Calculated properties

Crystal  Symmetry  Case  Theory  Remark  Result
Ga$_{3}$B$_{2}$N$_{5}$  I$\bar{4}$m2  -  LAK  -  harmonic mean of the directional hole effective masses 0.531 m_e
Zn$_{5}$S$_{3}$Te$_{2}$  C2  +2% uniaxial strain along [010]  PBEsol  -  harmonic mean of the directional hole effective masses 0.296 m_e; strain energy per atom 1.452 meV/atom; stress along the uniaxial loading direction (positive for tension) 1.066 GPa
Sc$_{2}$Ge$_{2}$S$_{5}$  P$\bar{3}$m1  -  LDA (VWN)  -  harmonic mean of the directional hole effective masses 0.631 m_e
AlGa$_{2}$N$_{3}$  Cmcm  -  LDA  -  harmonic mean of the directional hole effective masses 0.428 m_e
lanthanum zinc titanate  R$\bar{3}$  -  PBEsol  doubtful  harmonic mean of the directional hole effective masses 0.956 m_e
Sc$_{2}$AlN$_{3}$  Immm  +0.5% biaxial strain in the (001) plane  MS2  -  harmonic mean of the directional hole effective masses 0.415 m_e; strain energy per atom 0.758 meV/atom; direction-averaged in-plane stress σ$_{ip}$ (positive for tension) 2.551 GPa
Ga$_{2}$Al$_{3}$P$_{5}$  R3m  -  r²SCAN  -  harmonic mean of the directional hole effective masses 0.314 m_e
LaLuTa$_{2}$O$_{8}$  P2  -  r²SCAN  -  harmonic mean of the directional hole effective masses 2.670 m_e
potassium bromide  Fm$\bar{3}$m  on the lattice of KCl  r²SCAN  -  harmonic mean of the directional hole effective masses 1.146 m_e
ZrSn$_{3}$Se$_{8}$  P$\bar{3}$m1  +0.75% biaxial strain in the (0001) plane  r²SCAN  -  harmonic mean of the directional hole effective masses 0.493 m_e
K2NaGaP2  Ibam  +1.5% uniaxial strain along [010]  PBE+D4  doubtful  harmonic mean of the directional hole effective masses 0.520 m_e
ScAgOS  I$\bar{4}$m2  -  PBE  doubtful: the gap is so narrow that the bands may be inverted  harmonic mean of the directional hole effective masses 0.651 m_e